Simulation summary

crystal	case	theory	remark	mean absolute ⁶⁷Zn quadrupolar coupling constant C_Q over 8 sites where that atom is Zn [MHz]	minimum magnitude of the ⁶⁷Zn quadrupolar coupling constant C_Q over 8 sites where that atom is Zn [MHz]	⁶⁷Zn C_Q magnitude (max of 8 Zn sites) [MHz]	1σ variation over 8 Zn sites in the unsigned ⁶⁷Zn NMR quadrupolar coupling C_Q [MHz]
amorphous InGaZnO4 of low density (4.75 g/cm³)	metal with a share of the trapped electrons at interstitial H (charge -1; with two electrons trapped on metals)	LAK on r²SCAN geometries	such values missed their lab check; a learned potential made the glass; some sites may ionize in a larger cell; some sites aren't minima in HSE06; some sites include a lasting rearrangement of the glass; most sites are probably less stable than at charge +1	28.1	17.0	42.6	9.3